1. CaAl2Te4 (P4/nbm), -0.5% biaxial strain in the (001) plane: ωB97X computed band gap 6.1 eV
2. Al₂TaNbS₈ (Immm): DFT (PBEsol) volume 19 Å³/atom